First-principles data

## MgZnO2 [P3m1]
PBEsol+U results
ΔE (vs. Pmm2 phase): -21.36 meV/atom

## Ge2ZrTiO6 [R3m]
LAK results
remark: doubtful: it includes the strain energy of another functional's geometry
ΔE (vs. Pmm2 phase): -143.4 meV/atom

## ordered PbS0.25Se0.75 [P4/mmm]
r2SCAN+rVV10 results
ΔE (vs. Pmm2 phase): 0.14 meV/atom

## TiZrSr2O6 [I4/m]
MACE-MPA-0 (machine-learned potential) results
ΔE (vs. Pmm2 phase): -20.81 meV/atom

## Re3Mo [I4/mmm]
MACE-MPA-0 (machine-learned potential) results
ΔE (vs. Pmm2 phase): 19.96 meV/atom

## Pb2ZrTiO6 [Pmm2], started as Pm
SevenNet-l3i5 (machine-learned potential) results
ΔE (vs. Pmm2 phase): 0.00 meV/atom

## rock-salt SiC [Fm-3m]
LDA results
remark: doubtful: it includes the strain energy of another functional's geometry
ΔE (vs. Pmm2 phase): -401.7 meV/atom

## Ta2O5 [Pbam]
r2SCAN results
ΔE (vs. Pmm2 phase): 74.61 meV/atom